Within r2SCAN+DMFT at 600 K with a fixed double counting, BaTi2Sb2 in I4/mmm (double counting: fixed, bands: r2scan, kelvin: 600) is found to have a percentage of magnetic-ion-derived states at the poorer edge of the DMFT gap E_g, reported as 0 if E_g is zero or set by a wide band of 0.00 %.